Calculated properties

Crystal; System; Theory; Remark; Voltage on the top electrode that makes both polarities equally stable (to first order) [V]
MFM capacitor at 0 V (ferroelectric: tetragonal P4mm PbTiO₃ (001), both electrodes: Pd (001)); 16 cation planes, lower termination TiO₂, upper termination PbO, face-centered cubic Pd epitaxially strained to the film, no intermixing, single domain; r2SCAN+rVV10; not checked against measurements; 0.69